Calculated properties

compound, symmetry, case, functional, remark, electron affinity (EA) [eV]
Bi3GaO6 (bismuth gallium oxide), P21/c, "(001) slab, 4.1-Å-thick slab", PBEsol, doubtful: the cell's symmetry or starting geometry may have kept it from a lower structure, 3.15
ordered WSe0.5Te1.5, Pmc21, "2D form, 3-layer slab", r2SCAN+rVV10, doubtful, 3.56
GeSe, -, sheet, r2SCAN+rVV10, doubtful, 3.35
ordered MoSe1.5Te0.5, C2/m, "2D form, thickness 1 layer", vdW-DF-cx, doubtful, 4.11
Bi2O2S (bismuth oxysulfide), Pnnm, "(100) slab, 7.6-Å-thick slab", SOGGA, -, 3.23
Bi2STeI2, -, 2D form, HSEsol, doubtful, 4.73
In2Ga4Te5Se, Cm, "sheet, 1 layer", HISS, doubtful, 3.35
Mg3Hf2TiN6 (magnesium hafnium titanium nitride), C2/m, "(100) slab, 13.2-Å-thick slab", r2SCAN, -, 2.77
AsP, -, "substitutional Ge impurity at the As site in a sheet, 12.5% Ge substitution", HSEsol, -, 4.72
KNa2P (potassium sodium phosphide), Fm-3m, "(110) slab, 7.6-Å-thick slab", LAK, -, 2.79
Cs2PoAt6, Fm-3m, "(111) surface, 20.7 Å film", HISS, -, 4.23
ordered In0.8Ga0.2As0.2Sb0.8, Imm2, "(010) slab, 9.0-Å-thick slab", HISS, -, 3.85
MnPdO4 (manganese palladium oxide), -, "substitutional Cl impurity at the O site (next to 2 Mn and 1 Pd) in a sheet, on 1 of 24 sublattice sites", HSEsol, not the ground state; doubtful, 5.94
K2HSBr, P21/m, "(010) surface, 9.6 Å film", r2SCAN, -, 1.31
RbHS (rubidium hydrogen sulfide), P21/m, "(010) slab, 5.0-Å-thick slab", HSE06, -, 1.46
K2CuCoH6 (potassium copper cobalt hydride), P-3m1, "(11-20) slab, 5.6-Å-thick slab", HSE06, -, 1.34
TeSe5, C2, "(100) slab, 21.1-Å-thick slab", LDA, -, 5.21
VSi2O6, C2/c, "(001) slab, 5.0-Å-thick slab", HSE12s, doubtful: this k-mesh is coarse for a metal, 4.58
SrCoAsO6, P312, "(11-20) slab, 7.3-Å-thick slab", GAM, -, 5.98
Ge2SnF8, -, 2D form, PBEsol, -, 3.76
SnTeS4, C2/m, "sheet, 3 layers", LDA, -, 5.35
GaAlSe3 (gallium aluminum selenide), -, "neutral Al-on-Ga antisite in a sheet, 30-atom host supercell", LDA, doubtful, 4.51
SrAgTeF, P4/nmm, "(100) slab, 4.3-Å-thick slab", r2SCAN, -, 2.86
CaO2, C2/c, "(010) surface, 5.3 Å film", r2SCAN, -, 1.08